With PBEsol on HSE06 geometries, we obtain for Mn on Ga's site next to a vacancy of N in wurtzite GaN in P63mc (charge +2, spin 3/2, about Cs symmetry, nucleus: Ga with 3 N at 1.89 to 1.90 Å, 3.48 Å from the atom with the most spin, mean of 2 alike) (remark: may be spin-contaminated; the isotropic part lacks core polarization) an A_iso(⁶⁹Ga) of -29.2 MHz and an axial hyperfine coupling constant b of ⁶⁹Ga (with A∥ = a + 2b) of -6.36 MHz. With DD-PBE0 on HSE06 geometries, we obtain for a substitutional Ag impurity at the Ga site in beta-Ga₂O₃ (charge -1, spin 1/2, on the Ga site with 6 O at a mean 2.00 Å, about C1 symmetry, nucleus: Ga with 6 O at 1.95 to 2.10 Å, 3.14 Å from the atom with the most spin) (remark: the isotropic part lacks core polarization) an A_iso(⁶⁹Ga) of -19.7 MHz and an axial hyperfine coupling constant b of ⁶⁹Ga (with A∥ = a + 2b) of -0.20 MHz.